trigonal AlInP2 in P3m1, no. 156; DFT (PBE); formation energy from the elements -0.41 eV atom⁻¹
tetragonal SnPb4S3Te2 in I4mm, no. 107, +1% uniaxial strain along [110]; PET-MAD-S 1.6 (machine-learned potential); elastic strain energy 0.897 meV per atom; stress along the uniaxial loading direction (positive for tension) 0.978 GPa